Computed values

When AgAs2Cs2O7 (Cm) is calculated with DFT-r2SCAN, the highest magnetic moment on any atom is 0.44 μ_B and the Js is 0.00 T.